Simulation summary

| Formula | Symmetry | System | Functional | Result |
|---|---|---|---|---|
| K2TiO3 | Cmcm | - | r2SCAN+rVV10 | shear modulus 30 GPa; Young's modulus 77 GPa |
| cubic K₂Sn₂O₃ | - | - | r2SCAN+rVV10 | bulk modulus 30 GPa |
| α-BiTaO₄ | - | (101) facet | r2SCAN | surface energy 0.84 J/m2 |
| YZrN2 | R-3m | - | r2SCAN | bulk modulus 214 GPa |